Calculated properties

According to transition-state theory on rev-vdW-DF2//r²SCAN+rVV10, the reaction [C2H6N]* + MoO2Cl2 → Cl* + [C2H6N]MoO2Cl at a full inhibitor layer of (dimethylamino)trimethylsilane (bound by SiMe3(NMe2) → SiC3H9* + C2H6N*; 0.8 per nm²) on pristine amorphous HfO2 (1.19 nm² cell, gas at 10 Pa) (remark: not checked against measurements; from a constrained structure, not a true saddle; in the adsorbed product the ligand only bridges to the surface; one patch of a glass that a learned potential made; with estimated vibrations) has a common logarithm of the net per-site reaction rate in s⁻¹ at 250 °C, competition from other reactions ignored of -1.0, a common logarithm of the net per-site reaction rate in s⁻¹ at 400 °C, competition from other reactions ignored of -0.8 and a common logarithm of the net per-site reaction rate in s⁻¹ at 550 °C, competition from other reactions ignored of -0.6.

At the transition-state theory on optB88-vdW//r²SCAN+rVV10 level, the reaction C2H5O* + H2O → EtOH + OH* at a full inhibitor layer of ethanol (bound by EtOH → C2H5O* + ½ H2; 5.9 per nm²) on bare Mo(110) (1.54 nm² cell, gas at 10 Pa) (remark: r2SCAN+rVV10 missed its lab check on layers' densities and losses; a barrierless path may exist; includes a rearrangement of the surface; the loss may only thin the layer; the reference surface relaxed to a lower form) shows a common logarithm of the net per-site reaction rate in s⁻¹ at 150 °C, competition from other reactions ignored of 2.0, a common logarithm of the net per-site reaction rate in s⁻¹ at 250 °C, competition from other reactions ignored of 2.7, a common logarithm of the net per-site reaction rate in s⁻¹ at 350 °C, competition from other reactions ignored of 3.1 and a common logarithm of the net per-site reaction rate in s⁻¹ at 450 °C, competition from other reactions ignored of 3.3.

At the transition-state theory on HSE06-D3(BJ)//r²SCAN+rVV10 level, the reaction O-H* + Mo(PhEt)2 → O-Mo(PhEt)(PhEt·H)* (Mo(PhEt)2 = bis(ethylbenzene)molybdenum) at a full inhibitor layer of bis(dimethylamino)dimethylsilane (bound by SiMe2(NMe2)2 + H* → SiC4H12N* + C2H7N; 2.1 per nm²), less one molecule per cell, on a-SiO2 (4.1 OH/nm²) (1.45 nm² cell, gas at 10 Pa) (remark: not checked against measurements; a lower path may exist; a spectator ligand has slipped on or left its metal; an unconfirmed saddle; one patch of a glass that a learned potential made; the reference layer relaxed to a lower form; the slab has a lower form; with estimated vibrations) shows a common logarithm of the net per-site reaction rate in s⁻¹ at 150 °C, competition from other reactions ignored of -23.7, a common logarithm of the net per-site reaction rate in s⁻¹ at 250 °C, competition from other reactions ignored of -19.5 and a common logarithm of the net per-site reaction rate in s⁻¹ at 350 °C, competition from other reactions ignored of -16.8.

At the transition-state theory on HSE06-D3(BJ)//r²SCAN+rVV10 level, the reaction Ru(dmbd)(CO)3 → Ru(dmbd)(CO)2* + CO (Ru(dmbd)(CO)3 = tricarbonyl(2,3-dimethylbutadiene)ruthenium) on (0001) surface of wurtzite CoO bearing 5.7 bridging OH groups per square nanometre, representing cobalt native oxide (1.40 nm² cell, gas at 10 Pa) (remark: r2SCAN+rVV10 missed its lab check on sticking probabilities; a lower path may exist) shows a common logarithm of the net per-site reaction rate in s⁻¹ at 150 °C, competition from other reactions ignored of -13.6, a common logarithm of the net per-site reaction rate in s⁻¹ at 250 °C, competition from other reactions ignored of -11.4, a common logarithm of the net per-site reaction rate in s⁻¹ at 350 °C, competition from other reactions ignored of -9.9 and a common logarithm of the net per-site reaction rate in s⁻¹ at 450 °C, competition from other reactions ignored of -8.8.

At the transition-state theory on rev-vdW-DF2//r²SCAN+rVV10 level, the reaction C6H5S* + H* → PhSH at a full inhibitor layer of benzenethiol (bound by PhSH + OH* → C6H5S* + H2O; 2.7 per nm²) on a-Al2O3 (7.2 OH/nm²) (1.11 nm² cell) (remark: r2SCAN+rVV10 missed its lab check on layers' densities and losses; one patch of a glass that a learned potential made; other bonds change too; the loss may only thin the layer; the reference surface relaxed to a lower form; the slab has a lower form) shows a common logarithm of the net per-site reaction rate in s⁻¹ at 150 °C, competition from other reactions ignored of 10.1, a common logarithm of the net per-site reaction rate in s⁻¹ at 250 °C, competition from other reactions ignored of 11.4, a common logarithm of the net per-site reaction rate in s⁻¹ at 350 °C, competition from other reactions ignored of 11.9 and a common logarithm of the net per-site reaction rate in s⁻¹ at 450 °C, competition from other reactions ignored of 12.1.

According to transition-state theory on rev-vdW-DF2//r²SCAN+rVV10, the reaction [C4H10O3Si]H* + Ru(EtCp)2 → [C4H10O3Si]Ru(EtCp)* + EtCpH (Ru(EtCp)2 = bis(ethylcyclopentadienyl)ruthenium) at a full inhibitor layer of butyltrihydroxysilane (bound by Si(nBu)(OH)3 → SiC4H11O3* + ½ H2; 5.6 per nm²) on bare TiN(100) slab (1.78 nm² cell, gas at 10 Pa) (remark: not checked against measurements; from a constrained structure, not a true saddle; its electronic state is in doubt; the final products' energy is unknown; with estimated vibrations) has a common logarithm of the net per-site reaction rate in s⁻¹ at 150 °C, competition from other reactions ignored of -101.0, a common logarithm of the net per-site reaction rate in s⁻¹ at 250 °C, competition from other reactions ignored of -81.9 and a common logarithm of the net per-site reaction rate in s⁻¹ at 350 °C, competition from other reactions ignored of -68.9.

At the transition-state theory on r²SCAN+rVV10 level, the reaction Si(nPr)(OMe)3 → C6H15O3Si* + H* (by C-H scission; Si(nPr)(OMe)3 = trimethoxy(propyl)silane) on bare W(110) (1.13 nm² cell, gas at 10 Pa) (remark: this method missed its lab check on sticking probabilities; other bonds change too; the adsorbed molecule has a nearly broken bond; with estimated vibrations) shows a common logarithm of the net per-site reaction rate in s⁻¹ at 150 °C, competition from other reactions ignored of 4.3, a common logarithm of the net per-site reaction rate in s⁻¹ at 250 °C, competition from other reactions ignored of 4.3, a common logarithm of the net per-site reaction rate in s⁻¹ at 350 °C, competition from other reactions ignored of 4.2 and a common logarithm of the net per-site reaction rate in s⁻¹ at 450 °C, competition from other reactions ignored of 4.2.

According to transition-state theory on optB88-vdW//r²SCAN+rVV10, the reaction MeSH → SMe* + H* (by S-H scission, opening one of the surface's Si-N bonds; MeSH = methanethiol) on amorphous Si3N4 with surface densities of 4.3 NH2 and 4.3 NH per nm² (1.16 nm² cell, gas at 10 Pa) (remark: r2SCAN+rVV10 missed its lab check on sticking probabilities; its edge-sharing tetrahedra may be unusually reactive; one patch of a glass that a learned potential made; the product can fall back, so it assumes a further step that takes 1 s; the slab has a lower form; with estimated vibrations) has a common logarithm of the net per-site reaction rate in s⁻¹ at 150 °C, competition from other reactions ignored of -5.9, a common logarithm of the net per-site reaction rate in s⁻¹ at 250 °C, competition from other reactions ignored of -7.1, a common logarithm of the net per-site reaction rate in s⁻¹ at 350 °C, competition from other reactions ignored of -7.9 and a common logarithm of the net per-site reaction rate in s⁻¹ at 450 °C, competition from other reactions ignored of -8.5.

At the transition-state theory on optB88-vdW//r²SCAN+rVV10 level, the reaction aniline → NHPh* + H* (by N-H scission) on amorphous Ta2O5 with 4.7 OH per nm² (1.27 nm² cell, gas at 10 Pa) (remark: r2SCAN+rVV10 missed its lab check on sticking probabilities; one patch of a glass that a learned potential made; the product can fall back, so it assumes a further step that takes 1 s; the slab has a lower form; with estimated vibrations) shows a common logarithm of the net per-site reaction rate in s⁻¹ at 150 °C, competition from other reactions ignored of -10.8, a common logarithm of the net per-site reaction rate in s⁻¹ at 250 °C, competition from other reactions ignored of -9.0, a common logarithm of the net per-site reaction rate in s⁻¹ at 350 °C, competition from other reactions ignored of -9.4 and a common logarithm of the net per-site reaction rate in s⁻¹ at 450 °C, competition from other reactions ignored of -10.1.

At the transition-state theory on r²SCAN+rVV10 level, the reaction MoCl5 → MoCl4* + Cl* at a full inhibitor layer of (dimethylamino)trimethylsilane (bound by SiMe3(NMe2) + H* → SiC3H9* + C2H7N; 3.4 per nm²) on amorphous TiO2 with 4.1 OH per nm² (1.46 nm² cell, gas at 10 Pa) (remark: not checked against measurements; from a constrained structure, not a true saddle; one patch of a glass that a learned potential made; the product can fall back, so it assumes a further step that takes 1 s; the top may be a constrained point on the way into the layer; with estimated vibrations) shows a common logarithm of the net per-site reaction rate in s⁻¹ at 250 °C, competition from other reactions ignored of -7.7, a common logarithm of the net per-site reaction rate in s⁻¹ at 400 °C, competition from other reactions ignored of -9.2 and a common logarithm of the net per-site reaction rate in s⁻¹ at 550 °C, competition from other reactions ignored of -10.0.

At the transition-state theory on rev-vdW-DF2//r²SCAN+rVV10 level, the reaction [C5H6O2]H* + HfCl4 → [C5H6O2]HfCl3* + HCl at a full inhibitor layer of acetylacetone (enol) (bound by Hacac → C5H7O2* + ½ H2; 2.5 per nm²) on bare ruthenium(0001) (1.57 nm² cell, gas at 10 Pa) (remark: not checked against measurements; with estimated vibrations) shows a common logarithm of the net per-site reaction rate in s⁻¹ at 150 °C, competition from other reactions ignored of -4.6, a common logarithm of the net per-site reaction rate in s⁻¹ at 250 °C, competition from other reactions ignored of -3.8 and a common logarithm of the net per-site reaction rate in s⁻¹ at 350 °C, competition from other reactions ignored of -3.3.

According to transition-state theory on optB88-vdW//r²SCAN+rVV10, the reaction Ru(tmm)(CO)3 → Ru(tmm)(CO)2* + CO (Ru(tmm)(CO)3 = tricarbonyl(trimethylenemethane)ruthenium) at a full inhibitor layer of acetic acid (bound by AcOH + OH* → C2H3O2* + H2O; 3.8 per nm²), less one molecule per cell, on disordered RuO2 layer on Ru(0001), with 3.8 OH per nm² (a model of ruthenium's native oxide) (1.57 nm² cell, gas at 10 Pa) (remark: not checked against measurements; from a constrained structure, not a true saddle; its electronic state is in doubt; one patch of a glass that a learned potential made; the reference layer relaxed to a lower form; the true top may be higher; with estimated vibrations) has a common logarithm of the net per-site reaction rate in s⁻¹ at 150 °C, competition from other reactions ignored of -7.9, a common logarithm of the net per-site reaction rate in s⁻¹ at 250 °C, competition from other reactions ignored of -6.6 and a common logarithm of the net per-site reaction rate in s⁻¹ at 350 °C, competition from other reactions ignored of -5.7.